Simulation summary

r2SCAN+rVV10 gives a surface Ge atom (bonded to 3 Ge, and to Br of the adsorbate; 0.5 Å below the adsorbate-free surface's top heavy atom; one of 2 alike) beside reacted Br2 (split into 2 × Br (on Ge)) on bare Ge(100), with buckled dimers (p(2×2)) (coverage 0.78 per nm²) (remark: other products may be lower) a shortest bond length Ge-Ge of 2.46 Å, a longest bond length Ge-Ge of 2.53 Å and a bond length Ge-Br (to the adsorbate) of 2.34 Å.
r2SCAN+rVV10 gives a surface Ge atom (bonded to 2 Ge and Si, and to W of the adsorbate; 0.5 Å below the adsorbate-free surface's top heavy atom) beside reacted WF6 (split into F5W (on Ge and Si) and F (on Si)) on clean p(2×2)-reconstructed Si0.5Ge0.5(100) surface with asymmetric dimers (θ = 0.82 nm⁻²) (remark: one random arrangement of the alloy; other products may be lower) a shortest bond length Ge-Ge of 2.43 Å, a longest bond length Ge-Ge of 2.51 Å, a bond length Ge-Si of 2.46 Å and a bond length Ge-W (to the adsorbate) of 2.59 Å.